Simulation summary

According to r²SCAN, Li2GdYF8 [#82] has an average QTAIM charge of Li of 0.92 e, an average QTAIM charge of Gd of 2.36 e, an average QTAIM charge of Y of 2.41 e and an average QTAIM charge of F of -0.83 e.
At the r²SCAN level, NpCm2N4 [Pbam] shows an occupation number n_5f per Cm atom of 7.1, an occupied Cm 5f band center relative to the VBM of -2.49 eV, a 2p-projected electron count per N site in the occupied bands of 3.8 and a barycentre of the filled part of the N 2p band referenced to the valence band edge E_v of -2.83 eV.